DFT results

We ran DFT (r2SCAN) on ordered Al0.75In0.25P in P-43m and found that its D_calc is 3.064 g cm⁻³, its ⟨d_NN⟩ is 2.398 Å, its unit cell dimension a is 5.574 Å, its average distance from Al to its 4 nearest neighbors is 2.380 Å and its average distance from In to its 4 nearest neighbors is 2.521 Å.